First-principles data

1:2 ordered perovskite Ta2MgBa3O9, (01-12) slab, outermost layer a half layer of O, subsurface BaTaO, from the bulk band edges by r2SCAN → electron affinity χ 1.9 eV
triclinic Ca5As3O12F apatite, (100) slab, outermost layer a half layer of Ca, subsurface 2 O, O and Ca3As3O4F, from the bulk band edges by r2SCAN → electron affinity χ 1.4 eV
Cd2TeSe in P3m1, (10-10) surface, ending in CdSe over CdTe, from the bulk band edges by r²SCAN+rVV10 → electron affinity χ 4.9 eV
monoclinic Sn2Te5 in C2/m, No. 12, (20-1) slab, outermost layer Te, subsurface Te and Sn, from the bulk band edges by r²SCAN+rVV10 → electron affinity χ 4.5 eV
cubic Zn4P6N12Te in I-43m, No. 217, (211) slab, outermost layer a half layer of N, subsurface 2 P, from the bulk band edges by HSE06 → electron affinity χ 1.6 eV
pucherite (VBiO4), (010) slab, outermost layer 2 O, subsurface Bi, from the bulk band edges by HSE06 → electron affinity χ 4.5 eV
trigonal WPdBaO6 in P312, No. 149, (0001) slab, outermost layer a half layer of Ba, subsurface 3 O, from the bulk band edges by r2SCAN → electron affinity χ 1.9 eV
tetragonal Tl5Te2Cl in I4/mcm, No. 140, (001) slab, outermost layer a half layer of Cl, subsurface 2 Tl, from the bulk band edges by HSE06 → electron affinity χ 3.7 eV
cubic Bi12SiO20 in I23, No. 197, (110) slab, outermost layer Bi, subsurface 3 O, from the bulk band edges by HSE06 → electron affinity χ 2.5 eV
hexagonal ZnO in P63mc, No. 186, (10-10) slab, outermost layer Zn3O3, subsurface Zn3O3, from the bulk band edges by HSE06 → electron affinity χ 4.5 eV [experiment: ZnO (wurtzite, P63mc): electron affinity 4.35 eV]
wolframite-type TaScO4, (010) slab, outermost layer 2 O, subsurface Sc, from the bulk band edges by r2SCAN → electron affinity χ 2.7 eV
Pb3O4 in P42/mbc, (100) surface, ending in Pb (out of PbO2) over 2 O (out of PbO2) and Pb, from the bulk band edges by r2SCAN → electron affinity χ 3.4 eV